{"compound": "LiPO2H2", "space_group": "C2/m, no. 12", "method": "PBE+D4", "hole effective mass (harmonic mean over directions) [mₑ]": 4.122}
{"compound": "YInAl2O6", "space_group": "Cm", "method": "MACE-MPA-0+D3(BJ) (machine-learned potential)", "isotropic shear modulus μ (Hill approximation) [GPa]": 60.29, "aggregate Young's modulus Y (VRH) [GPa]": 157.8, "Poisson's ratio (Voigt–Reuss–Hill average)": 0.308, "polycrystalline longitudinal sound velocity [km/s]": 6.802, "polycrystalline shear wave velocity [km/s]": 3.582, "Debye temperature (elastic) [K]": 513.8}
{"compound": "α-quartz SiO2", "space_group": "P3221", "system": "+1.2% biaxial strain in the (0001) plane", "method": "non-SCC DFTB (tight binding)", "total energy per atom referenced to zero strain [meV per atom]": 0.822, "mean biaxial stress (tension positive) [GPa]": 0.869}
{"compound": "TiPtSi", "space_group": "Pnma, no. 62", "system": "in the TiNiSi lattice", "method": "DFT (PBEsol)", "N(E) within ~0.4 eV of E_F [states/eV per atom]": 0.345}
{"compound": "Zn2SeTe", "space_group": "P3m1, no. 156", "system": "under biaxial strain of +2% in the (10-10) plane", "observed": "unstrained ZnSe0.5Te0.5 (alloy, F-43m): band gap 2.3 eV", "method": "DFT-LDA", "remark": "doubtful: the gap is so narrow that the bands may be crossed or inverted", "calculated band gap E_g [eV]": 0.07}
{"compound": "SiGe", "space_group": "Pmm2, no. 25", "method": "DFT (PBEsol)", "bulk modulus B_0 [GPa]": 82}
{"compound": "InS", "system": "2D sheet", "method": "DFT (PBEsol)", "calculated band gap E_g [eV]": 1.91}
{"compound": "Hg2SeTe", "space_group": "P3m1, no. 156", "system": "+3% strain applied along the [11-20] axis", "method": "SevenNet-0 (machine-learned potential)", "total energy per atom referenced to zero strain [meV per atom]": 1.555, "longitudinal stress in uniaxial tension (+) or compression (−) [GPa]": 0.499}
{"compound": "CdFeO2", "space_group": "P4/mmm, no. 123", "system": "in the MgCdO2 lattice", "method": "DFT (PBEsol)", "polycrystalline longitudinal sound velocity [km/s]": 5.500, "polycrystalline shear wave velocity [km/s]": 2.364, "Debye temperature (elastic) [K]": 351.5}
{"compound": "LiGa3", "space_group": "Pm-3m", "method": "WC", "remark": "doubtful", "Fermi-surface average of v_F [10⁵ m/s]": 12.14}
{"compound": "Sr2RuSnO6", "space_group": "P4/mcc", "method": "LAK", "remark": "doubtful: it includes the strain energy of another functional's geometry", "enthalpy of formation [eV atom⁻¹]": -2.32}
{"compound": "In4GaAs5", "space_group": "I-4m2, no. 119", "method": "DFT (PBE)", "bulk modulus B_0 [GPa]": 50}